Relaxed structures from a DFT study of Ti(CH3)Cl3 adsorbed on Al-terminated γ-TiAl(110) precovered with 8.8 H per nm²

They can include metastable forms and reference structures, such as a clean host or a free molecule. Learned potentials proposed many of the starting structures, and made any amorphous part.

A slab (Al48CCl3H15Ti37, net moment 0.6 μB), relaxed in rev-vdW-DF2 with the first 48 atoms held:
104
Lattice="12.1905 0 0 -4.0635 11.2331 0 0 0 25" pbc="T T F"
Al 0 1.404 6
Al 4.064 1.404 6
Al 8.127 1.404 6
Al 0 4.212 6
Al 4.064 4.212 6
Al 8.127 4.212 6
Al 0 7.021 6
Al 4.064 7.021 6
Al 8.127 7.021 6
Al 0 9.829 6
Al 4.064 9.829 6
Al 8.127 9.829 6
Ti 2.032 0 7.404
Ti 6.095 0 7.404
Ti 10.159 0 7.404
Ti 2.032 2.808 7.404
Ti 6.095 2.808 7.404
Ti 10.159 2.808 7.404
Ti -2.032 5.617 7.404
Ti 2.032 5.617 7.404
Ti 6.095 5.617 7.404
Ti -2.032 8.425 7.404
Ti 2.032 8.425 7.404
Ti 6.095 8.425 7.404
Al 0 1.404 8.808
Al 4.064 1.404 8.808
Al 8.127 1.404 8.808
Al 0 4.212 8.808
Al 4.064 4.212 8.808
Al 8.127 4.212 8.808
Al 0 7.021 8.808
Al 4.064 7.021 8.808
Al 8.127 7.021 8.808
Al 0 9.829 8.808
Al 4.064 9.829 8.808
Al 8.127 9.829 8.808
Ti 2.032 0 10.212
Ti 6.095 0 10.212
Ti 10.159 0 10.212
Ti 2.032 2.808 10.212
Ti 6.095 2.808 10.212
Ti 10.159 2.808 10.212
Ti -2.032 5.617 10.212
Ti 2.032 5.617 10.212
Ti 6.095 5.617 10.212
Ti -2.032 8.425 10.212
Ti 2.032 8.425 10.212
Ti 6.095 8.425 10.212
Al 0.013 1.445 11.623
Al 4.071 1.403 11.624
Al 8.108 1.389 11.631
Al 4.102 4.2 11.609
Al 8.083 4.182 11.615
Al -0.019 6.986 11.627
Al 4.082 7.046 11.587
Al 8.127 7.022 11.573
Al -0.032 9.803 11.597
Al 4.078 9.826 11.603
Al 8.144 9.865 11.592
Al -0.001 4.219 11.652
Ti 6.102 5.661 12.999
Ti 1.997 8.392 13.027
Ti 6.223 8.485 13.045
Ti 1.977 11.166 13.017
Ti 2.02 0.024 13.094
Ti 10.246 0.032 13.083
Ti 2.15 2.836 13.092
Ti 10.062 2.808 13.073
Ti 2.163 5.613 13.082
Ti 10.002 5.568 13.101
Ti -2.126 8.419 13.05
Ti 6.083 2.737 13.225
Al 4.077 9.799 14.241
Al 0.013 1.524 14.311
Al 0 4.236 14.294
Al -0.029 6.942 14.297
H -2.139 7.016 14.344
Al 8.108 7.05 14.307
Al 4.136 7.118 14.274
H 6.211 7.052 14.304
Al -0.044 9.737 14.291
H -2.216 9.83 14.344
H 1.869 9.793 14.337
H 6.047 1.313 14.446
Al 8.134 1.272 14.415
H 2.132 1.428 14.412
H 10.055 1.42 14.404
H 2.397 4.221 14.409
H 9.763 4.164 14.403
H 2.231 7.026 14.351
H 6.296 9.865 14.364
Al 4.046 1.316 14.491
Al 4.224 4.288 14.472
Al 7.942 4.251 14.559
Al 8.134 9.889 14.737
Ti 6.162 2.821 16.002
H 8.162 9.836 16.34
Cl 7.862 1.211 16.744
C 7.767 4.353 16.692
Cl 4.421 1.197 16.774
Cl 4.534 4.465 16.797
H 8.855 4.256 16.856
H 7.471 5.4 16.859
H 7.342 3.789 17.554

A slab (Al48CCl3H15Ti37), relaxed in rev-vdW-DF2 with the first 48 atoms held:
104
Lattice="12.1905 0 0 -4.0635 11.2331 0 0 0 25" pbc="T T F"
Al 0 1.404 6
Al 4.064 1.404 6
Al 8.127 1.404 6
Al 0 4.212 6
Al 4.064 4.212 6
Al 8.127 4.212 6
Al 0 7.021 6
Al 4.064 7.021 6
Al 8.127 7.021 6
Al 0 9.829 6
Al 4.064 9.829 6
Al 8.127 9.829 6
Ti 2.032 0 7.404
Ti 6.095 0 7.404
Ti 10.159 0 7.404
Ti 2.032 2.808 7.404
Ti 6.095 2.808 7.404
Ti 10.159 2.808 7.404
Ti -2.032 5.617 7.404
Ti 2.032 5.617 7.404
Ti 6.095 5.617 7.404
Ti -2.032 8.425 7.404
Ti 2.032 8.425 7.404
Ti 6.095 8.425 7.404
Al 0 1.404 8.808
Al 4.064 1.404 8.808
Al 8.127 1.404 8.808
Al 0 4.212 8.808
Al 4.064 4.212 8.808
Al 8.127 4.212 8.808
Al 0 7.021 8.808
Al 4.064 7.021 8.808
Al 8.127 7.021 8.808
Al 0 9.829 8.808
Al 4.064 9.829 8.808
Al 8.127 9.829 8.808
Ti 2.032 0 10.212
Ti 6.095 0 10.212
Ti 10.159 0 10.212
Ti 2.032 2.808 10.212
Ti 6.095 2.808 10.212
Ti 10.159 2.808 10.212
Ti -2.032 5.617 10.212
Ti 2.032 5.617 10.212
Ti 6.095 5.617 10.212
Ti -2.032 8.425 10.212
Ti 2.032 8.425 10.212
Ti 6.095 8.425 10.212
Al 0.006 1.443 11.638
Al 4.084 1.39 11.619
Al 8.099 1.415 11.625
Al 4.103 4.185 11.613
Al 8.082 4.198 11.608
Al -0.002 6.995 11.65
Al 4.086 7.022 11.58
Al 8.107 7.032 11.578
Al -0.016 9.783 11.606
Al 4.081 9.837 11.572
Al 8.121 9.883 11.614
Al 0.007 4.221 11.662
Ti 6.056 5.662 13.012
Ti 2.145 8.359 13.041
Ti 6.13 8.491 13.016
Ti 2.034 11.146 12.988
Ti 2.061 0.006 13.099
Ti 10.128 0.074 13.093
Ti 2.16 2.811 13.099
Ti 10.044 2.845 13.081
Ti 2.23 5.588 13.119
Ti 10.011 5.605 13.088
Ti -2.167 8.435 13.064
Ti 6.087 2.764 13.194
Al 4.082 9.821 14.246
Al -0.001 1.517 14.289
Al 0.009 4.244 14.299
Al -0.001 6.958 14.293
H 6.049 7.077 14.288
Al 8.036 7.069 14.315
Al 0.015 9.67 14.254
H 2.116 9.778 14.321
H 6.174 9.867 14.344
Al 4.196 1.247 14.448
H 2.354 1.399 14.422
H 9.815 1.458 14.399
H 2.44 4.186 14.425
H 9.761 4.212 14.401
H -2.285 7.034 14.363
H 2.335 7.012 14.377
H -2.267 9.838 14.366
Al 7.978 1.308 14.538
Al 4.259 4.238 14.534
Al 7.935 4.292 14.468
Al 4.155 7.087 14.684
Al 8.076 9.926 14.705
Ti 6.154 2.653 15.995
H 4.236 7.218 16.279
H 8.06 9.856 16.309
C 7.797 1.164 16.679
H 7.524 0.109 16.823
Cl 4.605 0.935 16.758
H 8.888 1.275 16.816
Cl 4.433 4.178 16.844
Cl 7.801 4.284 16.8
H 7.384 1.698 17.564

A slab (Al48CCl3H15Ti37), relaxed in rev-vdW-DF2 with the first 48 atoms held:
104
Lattice="12.1905 0 0 -4.0635 11.2331 0 0 0 25" pbc="T T F"
Al 0 1.404 6
Al 4.064 1.404 6
Al 8.127 1.404 6
Al 0 4.212 6
Al 4.064 4.212 6
Al 8.127 4.212 6
Al 0 7.021 6
Al 4.064 7.021 6
Al 8.127 7.021 6
Al 0 9.829 6
Al 4.064 9.829 6
Al 8.127 9.829 6
Ti 2.032 0 7.404
Ti 6.095 0 7.404
Ti 10.159 0 7.404
Ti 2.032 2.808 7.404
Ti 6.095 2.808 7.404
Ti 10.159 2.808 7.404
Ti -2.032 5.617 7.404
Ti 2.032 5.617 7.404
Ti 6.095 5.617 7.404
Ti -2.032 8.425 7.404
Ti 2.032 8.425 7.404
Ti 6.095 8.425 7.404
Al 0 1.404 8.808
Al 4.064 1.404 8.808
Al 8.127 1.404 8.808
Al 0 4.212 8.808
Al 4.064 4.212 8.808
Al 8.127 4.212 8.808
Al 0 7.021 8.808
Al 4.064 7.021 8.808
Al 8.127 7.021 8.808
Al 0 9.829 8.808
Al 4.064 9.829 8.808
Al 8.127 9.829 8.808
Ti 2.032 0 10.212
Ti 6.095 0 10.212
Ti 10.159 0 10.212
Ti 2.032 2.808 10.212
Ti 6.095 2.808 10.212
Ti 10.159 2.808 10.212
Ti -2.032 5.617 10.212
Ti 2.032 5.617 10.212
Ti 6.095 5.617 10.212
Ti -2.032 8.425 10.212
Ti 2.032 8.425 10.212
Ti 6.095 8.425 10.212
Al 0.005 1.447 11.635
Al 4.088 1.402 11.614
Al 8.091 1.395 11.628
Al 4.115 4.203 11.618
Al 8.083 4.188 11.604
Al -0.029 6.982 11.638
Al 4.094 7.037 11.597
Al 8.124 7.037 11.576
Al -0.029 9.787 11.598
Al 4.08 9.814 11.597
Al 8.14 9.893 11.611
Al -0.004 4.217 11.659
Ti 6.147 5.686 13.018
Ti 2.012 8.356 13.02
Ti 6.257 8.496 13.047
Ti 2.003 11.132 12.992
Ti 2.084 0.03 13.089
Ti 10.13 0.055 13.091
Ti 2.172 2.829 13.091
Ti 10.03 2.821 13.076
Ti 2.174 5.59 13.093
Ti 9.958 5.602 13.103
Ti -2.178 8.427 13.076
Ti 6.083 2.764 13.198
Al 4.078 9.759 14.244
Al 0.005 1.523 14.28
Al -0.015 4.229 14.296
Al -0.034 6.929 14.294
Al 4.158 7.103 14.294
H 6.262 7.078 14.306
Al -0.024 9.697 14.277
H 1.962 9.763 14.318
H 2.35 1.424 14.411
H 9.778 1.435 14.4
H 2.47 4.204 14.413
H 9.777 4.189 14.399
H -2.281 7.03 14.37
H 2.255 7.006 14.356
H -2.205 9.852 14.356
H 6.289 9.884 14.358
Al 4.188 1.273 14.457
Al 7.951 1.266 14.541
Al 4.286 4.298 14.528
Al 7.956 4.256 14.478
Al 8.087 7.08 14.712
Al 8.131 9.983 14.706
Ti 6.157 2.66 16.002
H 8.031 7.095 16.307
H 8.14 10.014 16.308
C 7.705 1.07 16.675
H 7.356 0.033 16.781
Cl 4.5 1.052 16.78
H 8.8 1.098 16.823
Cl 7.874 4.152 16.812
Cl 4.503 4.32 16.832
H 7.327 1.611 17.57

A slab (Al48CCl3H15Ti37), relaxed in rev-vdW-DF2 with the first 48 atoms held:
104
Lattice="12.1905 0 0 -4.0635 11.2331 0 0 0 25" pbc="T T F"
Al 0 1.404 6
Al 4.064 1.404 6
Al 8.127 1.404 6
Al 0 4.212 6
Al 4.064 4.212 6
Al 8.127 4.212 6
Al 0 7.021 6
Al 4.064 7.021 6
Al 8.127 7.021 6
Al 0 9.829 6
Al 4.064 9.829 6
Al 8.127 9.829 6
Ti 2.032 0 7.404
Ti 6.095 0 7.404
Ti 10.159 0 7.404
Ti 2.032 2.808 7.404
Ti 6.095 2.808 7.404
Ti 10.159 2.808 7.404
Ti -2.032 5.617 7.404
Ti 2.032 5.617 7.404
Ti 6.095 5.617 7.404
Ti -2.032 8.425 7.404
Ti 2.032 8.425 7.404
Ti 6.095 8.425 7.404
Al 0 1.404 8.808
Al 4.064 1.404 8.808
Al 8.127 1.404 8.808
Al 0 4.212 8.808
Al 4.064 4.212 8.808
Al 8.127 4.212 8.808
Al 0 7.021 8.808
Al 4.064 7.021 8.808
Al 8.127 7.021 8.808
Al 0 9.829 8.808
Al 4.064 9.829 8.808
Al 8.127 9.829 8.808
Ti 2.032 0 10.212
Ti 6.095 0 10.212
Ti 10.159 0 10.212
Ti 2.032 2.808 10.212
Ti 6.095 2.808 10.212
Ti 10.159 2.808 10.212
Ti -2.032 5.617 10.212
Ti 2.032 5.617 10.212
Ti 6.095 5.617 10.212
Ti -2.032 8.425 10.212
Ti 2.032 8.425 10.212
Ti 6.095 8.425 10.212
Al 0.008 1.445 11.643
Al 4.086 1.393 11.623
Al 8.089 1.397 11.638
Al 4.104 4.192 11.619
Al 8.089 4.186 11.608
Al -0.02 6.998 11.63
Al 4.089 7.024 11.577
Al 8.115 7.019 11.558
Al -0.025 9.789 11.591
Al 4.085 9.833 11.591
Al 8.128 9.899 11.598
Al 0.003 4.215 11.662
Ti 2.091 8.368 12.934
Ti 6.109 5.659 12.997
Ti -2.191 8.435 12.959
Ti 6.211 8.497 13.022
Ti 1.998 11.125 13.019
Ti 2.083 0.002 13.111
Ti 10.139 0.06 13.102
Ti 2.172 2.815 13.107
Ti 10.036 2.817 13.093
Ti 2.172 5.594 13.096
Ti 10.032 5.597 13.084
Ti 6.081 2.769 13.216
Al 0.011 1.493 14.294
Al 0 4.194 14.304
Al -0.026 6.91 14.343
H 1.927 7.037 14.32
H -2.205 7.062 14.322
Al 4.12 7.097 14.282
H 6.1 7.07 14.28
Al 8.079 7.06 14.299
Al -0.025 9.698 14.294
H 1.88 9.711 14.307
Al 4.069 9.773 14.254
H 2.354 1.409 14.431
H 9.776 1.434 14.414
H 2.435 4.2 14.426
H 9.794 4.2 14.401
H -2.114 9.781 14.352
H 6.277 9.871 14.352
Al 4.191 1.282 14.485
Al 4.251 4.296 14.524
Al 7.97 4.284 14.461
Al 7.946 1.279 14.559
Al 8.139 9.918 14.688
H -0.053 8.312 15.473
Ti 6.159 2.719 16.003
H 8.171 9.798 16.291
C 7.752 1.179 16.703
Cl 4.535 1.088 16.807
H 8.847 1.246 16.837
Cl 7.853 4.302 16.798
Cl 4.486 4.356 16.834
H 7.436 0.137 16.852
H 7.365 1.739 17.583

A slab (Al48H12Ti36), relaxed in rev-vdW-DF2 with the first 48 atoms held:
96
Lattice="12.1905 0 0 -4.0635 11.2331 0 0 0 25" pbc="T T F"
Al 0 1.404 6
Al 4.064 1.404 6
Al 8.127 1.404 6
Al 0 4.212 6
Al 4.064 4.212 6
Al 8.127 4.212 6
Al 0 7.021 6
Al 4.064 7.021 6
Al 8.127 7.021 6
Al 0 9.829 6
Al 4.064 9.829 6
Al 8.127 9.829 6
Ti 2.032 0 7.404
Ti 6.095 0 7.404
Ti 10.159 0 7.404
Ti 2.032 2.808 7.404
Ti 6.095 2.808 7.404
Ti 10.159 2.808 7.404
Ti -2.032 5.617 7.404
Ti 2.032 5.617 7.404
Ti 6.095 5.617 7.404
Ti -2.032 8.425 7.404
Ti 2.032 8.425 7.404
Ti 6.095 8.425 7.404
Al 0 1.404 8.808
Al 4.064 1.404 8.808
Al 8.127 1.404 8.808
Al 0 4.212 8.808
Al 4.064 4.212 8.808
Al 8.127 4.212 8.808
Al 0 7.021 8.808
Al 4.064 7.021 8.808
Al 8.127 7.021 8.808
Al 0 9.829 8.808
Al 4.064 9.829 8.808
Al 8.127 9.829 8.808
Ti 2.032 0 10.212
Ti 6.095 0 10.212
Ti 10.159 0 10.212
Ti 2.032 2.808 10.212
Ti 6.095 2.808 10.212
Ti 10.159 2.808 10.212
Ti -2.032 5.617 10.212
Ti 2.032 5.617 10.212
Ti 6.095 5.617 10.212
Ti -2.032 8.425 10.212
Ti 2.032 8.425 10.212
Ti 6.095 8.425 10.212
Al 0.009 1.444 11.609
Al 4.05 1.382 11.607
Al 8.129 1.382 11.61
Al 0.003 4.227 11.636
Al 4.094 4.212 11.602
Al 8.093 4.197 11.602
Al -0.014 7.012 11.63
Al 4.084 7.041 11.607
Al 8.12 7.014 11.588
Al -0.031 9.814 11.622
Al 4.087 9.83 11.624
Al 8.136 9.845 11.584
Ti 6.085 2.732 13.046
Ti 6.089 5.651 13.046
Ti 2.025 11.181 13.046
Ti 1.951 0.006 13.089
Ti 10.289 0.017 13.072
Ti 2.123 2.836 13.072
Ti 10.105 2.818 13.055
Ti 2.114 5.634 13.062
Ti 10.064 5.603 13.059
Ti -2.156 8.426 13.085
Ti 2.03 8.413 13.051
Ti 6.217 8.47 13.069
Al 4.033 1.341 14.335
H 5.908 1.338 14.332
Al 8.101 1.337 14.318
H 10.005 1.412 14.348
Al -0.021 1.526 14.326
H 9.79 4.202 14.34
Al -0.004 4.255 14.288
Al -0.027 6.991 14.299
Al 4.128 7.088 14.325
H 6.201 7.055 14.331
Al -0.051 9.781 14.315
H 1.874 9.799 14.347
Al 4.092 9.834 14.299
H 1.859 1.432 14.357
H 2.4 4.239 14.355
Al 4.234 4.21 14.376
Al 7.953 4.179 14.366
H -2.159 7.008 14.358
H 2.227 7.031 14.358
Al 8.102 6.994 14.354
H -2.278 9.835 14.37
H 6.261 9.858 14.372
Al 8.105 9.864 14.766
H 8.12 9.858 16.372
